Calculated properties

Compound  Space group  Case  Method  Remark  Result
alpha-Al<sub>2</sub>O<sub>3</sub>  -  vacancy–hafnium defect pair (V<sub>O</sub>–Hf<sub>Al</sub>), charge -2, spin 1/2, about C1 symmetry, nucleus: O with 4 Al at 1.88 to 1.93 Å, 3.38 Å from the atom with the most spin  PBEsol on HSE06 geometries  the sign means little, as η is near 1  ¹⁷O NQCC 1.97 MHz
monoclinic HfO2  P21/c  Zr on Hf's site next to interstitial Cu, charge 0, spin 1/2, about C1 symmetry, nucleus: O with 1 Cu at 1.95 Å and 3 Hf at 2.11 to 2.17 Å, 4.03 Å from the atom with the most spin  r²SCAN on HSE06 geometries  this charge is never the stable one  ¹⁷O NQCC -2.16 MHz; site spin magnetisation (Voronoi-cell integration) 0.060 electrons